First-principles data

Task: estimate the DFT-r2SCAN result for a nearest-neighbor As_C–Al_C pair in diamond (C) (ground-state configuration in each charge state) (remark: the pair may not be bound).
Answer: transition level above valence band (+1/0) 0.72 eV, pressure coefficient of the transition level's height above the valence band (+1/0) 9 meV/GPa and pressure coefficient of the transition level's depth below the conduction band (+1/0) -4 meV/GPa

Q: What does DFT-HSE06 give for W-site Cr paired with a neighbouring Se vacancy in free-standing ML 2H-WSe2 (remark: such values missed their lab check)?
A: The transition level above valence band (-1/-2) is 2.37 eV, the transition level below conduction band (-1/-2) is -0.29 eV and the transition level relative to the vacuum level (-1/-2) is -3.11 eV.

Q: What does DD-r2SCAN give for a nearest-neighbor V_O–Mg_Hf pair in monoclinic HfO2 (P21/c) (ground-state configuration in each charge state) (remark: a doubtful electronic state; its two charges lie on unlike sites or axes; not checked against measurements)?
A: The transition level above valence band (-1/-2) is 5.56 eV, the pressure coefficient of the transition level's height above the valence band (-1/-2) is 7 meV/GPa and the pressure coefficient of the transition level's depth below the conduction band (-1/-2) is 1 meV/GPa.

Q: What does DD-r2SCAN give for the Bi_Ga defect in monoclinic Ga2O3 (ground-state configuration in each charge state) (remark: not checked against measurements)?
A: The transition level above valence band (+2/+1) is 2.81 eV, the pressure coefficient of the transition level's height above the valence band (+2/+1) is 19 meV/GPa and the pressure coefficient of the transition level's depth below the conduction band (+2/+1) is 25 meV/GPa.

Q: What does DFT-r2SCAN give for the V_N defect in sinoite (Si2N2O) (ground-state configuration in each charge state) (remark: the same atoms are lower as another defect; not checked against measurements)?
A: The transition level above valence band (0/-1) is 3.02 eV, the pressure coefficient of the transition level's height above the valence band (0/-1) is 24 meV/GPa and the pressure coefficient of the transition level's depth below the conduction band (0/-1) is 42 meV/GPa.

Q: What does DD-RSH-CAM give for As on O's site in alpha-Al2O3 (R-3c) (remark: the host's gap may be too wide; this method missed its lab check)?
A: The transition level above valence band (+3/+1) is 4.80 eV, the transition level below conduction band (+3/+1) is 5.18 eV, the transition level above valence band (+1/0) is 5.21 eV, the transition level below conduction band (+1/0) is 4.77 eV, the transition level above valence band (0/-1) is 5.86 eV and the transition level below conduction band (0/-1) is 4.12 eV.

Task: estimate the dielectric-dependent range-separated hybrid r2SCAN result for substitutional V at the Mo site in freestanding monolayer 2H-MoS2 under 2% biaxial tensile strain (remark: such values missed their lab check).
Answer: transition level above valence band (0/-1) 0.94 eV, transition level below conduction band (0/-1) 1.29 eV and transition level relative to the vacuum level (0/-1) -5.56 eV

Task: estimate the rev-vdW-DF2 result for Sn on W's site beside a vacancy of S in free-standing monolayer 2H-WS2 (remark: such values missed their lab check).
Answer: transition level above valence band (+1/0) 0.05 eV, transition level below conduction band (+1/0) 1.82 eV, transition level relative to the vacuum level (+1/0) -5.88 eV, transition level above valence band (0/-1) 0.93 eV, transition level below conduction band (0/-1) 0.93 eV and transition level relative to the vacuum level (0/-1) -5.00 eV